Computed values

amorphous InGaZnO4 (cooled at 3 K/ps), H atom (of a hydroxyl; nearest O at 0.990 and 1.76 Å; its O has In at 2.17 Å (which has 6 O), In at 2.18 Å (6 O), In at 2.37 Å (4 O)) at interstitial H (charge -1; as a hydroxyl; nearest metals Zn at 2.2 Å, In at 2.6 Å, Ga at 2.6 Å, In at 2.7 Å and In at 2.8 Å) / r2SCAN (remark: such values missed their lab check, which had only other elements; a learned potential made the glass; metals trap two of the electrons, and in HSE06 such forms are almost never as stable as charge +1; includes a lasting rearrangement of the glass) / quadrupole coupling C_Q of ²H: 0.216 MHz / field-gradient asymmetry η: 0.10